MgZnGeSi₂O₈ [No. 8] | SevenNet-l3i5 (machine-learned potential) | v_t (polycrystal): 3.776 km/s | elastic Debye temperature θ_D: 559.7 K